gas-phase ion-pair formation e⁻ + AlMe3(py) → AlMe2(py)⁺ + CH3⁻ + e⁻, py: pyridine | r2SCAN-D4//ωB97X-D3(BJ) (remark: not checked against measurements) | Eth (thermochemical, 0 K) 8.02 eV
α-cristobalite SiO2(101) with single silanols (one OH per surface Si) at 4.9 per nm², reaction Mg-O-H* + HfCl4 → Mg-O-HfCl3* + HCl (next cycle's ligand exchange; following O-H* + MgCp2 → O-Mg(C5H5)* + CpH and then O-Mg(C5H5)* + H2O → O-Mg(OH)* + CpH; the grafted Mg is bonded to two O and one OH of the surface), 1.63 nm² cell | transition-state theory on RPBE//r2SCAN+rVV10 (remark: r2SCAN+rVV10 missed its lab check on barriers; other bonds change too; the products lie above the transition state; the reference surface relaxed to a lower form) | log10 of the surface reaction rate constant in s⁻¹, starting from the adsorbed state, at 100 °C 4.2 | log10 of the surface reaction rate constant in s⁻¹, starting from the adsorbed state, at 200 °C 6.2 | log10 of the surface reaction rate constant in s⁻¹, starting from the adsorbed state, at 300 °C 7.5 | log10 of the surface reaction rate constant in s⁻¹, starting from the adsorbed state, at 400 °C 8.4
zinc-blende ZnSe [F-43m], Sb on Se's site | r2SCAN | net atomic charge of Sb from Bader analysis, defect charge state -1 -0.53 e
one Sb atom on defect-free freestanding single-layer 1T-SnS2, at the transition state for passing through | r2SCAN+rVV10 | distance of the atom from the monolayer mid-plane 0.02 Å | atoms-in-molecules (AIM) charge on Sb 0.61 e | shortest Sb–Sn interatomic distance 2.76 Å | sheet deformation energy 4.35 eV